Simulation summary

r2SCAN+rVV10 predicts that bis(hexafluoroacetylacetonato)palladium adsorbed on α-cristobalite SiO2(101) with 4.9 single silanols per nm² (molecular adsorption, coverage 0.61 nm⁻²) has an E_def,surf of 0.21 eV, a ΔE_def of the adsorbate of 0.07 eV, an interaction energy of the deformed adsorbate and surface of -1.50 eV and a non-local van der Waals contribution to the adsorption energy of -0.78 eV. hybrid DFT (HSE06) gives an O vacancy (charge +1; the missing O was bonded to 1 In, 1 Ga and 1 Zn; nearest metals Ga at 1.7 Å, In at 2.2 Å, Zn at 3.0 Å, Zn at 3.4 Å and Zn at 3.8 Å) in a-InGaZnO4 at a low density of 5.24 g/cm³ (remark: not checked against measurements; a learned potential made the glass) an energy of charge state q minus the mean energy of states q−1 and q+1 (q is never stable when positive) of 0.70 eV.